Calculated properties

1. In1 Sb1 Si2 Te6 (P312), temperature: 300: Boltzmann equation in PET-MAD, on a structure that the potential relaxed and DFT didn't fractional contribution of the wave-like channel to κph at T = 300 K from the BTE using a machine-learning potential (MLP) 4.29 %, proportion of heat-carrying phonon scattering due to 4-phonon interactions at 300 K (Peierls-Boltzmann equation, machine-learning force field) 4.4 %, thermal-conductivity-weighted median phonon mean free path at 300 K from the BTE with a machine-learning interatomic potential 54.5 nm, lattice thermal conductivity κa at 300 K (Boltzmann transport, ML potential) 2.74 W/(m·K), BTE-calculated LTC along the b axis at 300 K using a machine-learning force field (MLFF) 2.74 W/(m·K), κph ∥ c (300 K, BTE, ML potential) 0.67 W/(m·K)
2. Cu2 Ge1 S2 Te1 (Imm2), temperature: 300: Boltzmann equation in PET-MAD, on a structure that the potential relaxed and DFT didn't fractional contribution of the wave-like channel to κph at T = 300 K from the BTE using a machine-learning potential (MLP) 2.07 %, proportion of heat-carrying phonon scattering due to 4-phonon interactions at 300 K (Peierls-Boltzmann equation, machine-learning force field) 19.1 %, thermal-conductivity-weighted median phonon mean free path at 300 K from the BTE with a machine-learning interatomic potential 96.7 nm, lattice thermal conductivity κa at 300 K (Boltzmann transport, ML potential) 5.77 W/(m·K), BTE-calculated LTC along the b axis at 300 K using a machine-learning force field (MLFF) 4.17 W/(m·K), κph ∥ c (300 K, BTE, ML potential) 4.07 W/(m·K)
3. Be1 Ge2 N4 Zn1 (Pc), temperature: 300: Boltzmann equation in PET-MAD, on a structure that the potential relaxed and DFT didn't fractional contribution of the wave-like channel to κph at T = 300 K from the BTE using a machine-learning potential (MLP) 0.34 %, proportion of heat-carrying phonon scattering due to 4-phonon interactions at 300 K (Peierls-Boltzmann equation, machine-learning force field) 2.0 %, thermal-conductivity-weighted median phonon mean free path at 300 K from the BTE with a machine-learning interatomic potential 247.3 nm, lattice thermal conductivity κa at 300 K (Boltzmann transport, ML potential) 44.57 W/(m·K), BTE-calculated LTC along the b axis at 300 K using a machine-learning force field (MLFF) 44.09 W/(m·K), κph ∥ c (300 K, BTE, ML potential) 42.75 W/(m·K)
4. Cu1 I1 In2 S3 (Cm), temperature: 300: Boltzmann equation in PET-MAD, on a structure that the potential relaxed and DFT didn't fractional contribution of the wave-like channel to κph at T = 300 K from the BTE using a machine-learning potential (MLP) 1.52 %, proportion of heat-carrying phonon scattering due to 4-phonon interactions at 300 K (Peierls-Boltzmann equation, machine-learning force field) 14.5 %, thermal-conductivity-weighted median phonon mean free path at 300 K from the BTE with a machine-learning interatomic potential 54.3 nm, lattice thermal conductivity κa at 300 K (Boltzmann transport, ML potential) 3.20 W/(m·K), BTE-calculated LTC along the b axis at 300 K using a machine-learning force field (MLFF) 5.65 W/(m·K), κph ∥ c (300 K, BTE, ML potential) 3.02 W/(m·K)